Computed values

formula; system; method; result
Si(111), with one CH3 on each top Si atom; recoil ejection of Si(CH3) from the surface, kick along the outward normal to the group Si(CH3) as a whole, which has 3 Si-Si bonds to the surface and whose Si lies 2.30 Å below the highest atom, 1.15 nm² cell at 0 K, one trajectory after a recoil of 8.971 eV; r2SCAN molecular dynamics; maximum slab-atom displacement d_max as the Si(CH3) clears the surface 0.28 angstrom
dimerized Si0.5Ge0.5(100) (2×1) precovered with one H per dimer atom and loaded with an additional 2.4 HF per nm²; recoil ejection of GeH2 from the surface, kick along the outward normal to the group GeH2 as a whole, which has 1 Ge-Si and 1 Ge-Ge bonds to the surface and whose Ge lies 2.98 Å below the highest atom, 1.22 nm² cell at 0 K, one trajectory after a recoil of 5.64 eV; r2SCAN molecular dynamics; maximum slab-atom displacement d_max as the GeH2 clears the surface 0.52 angstrom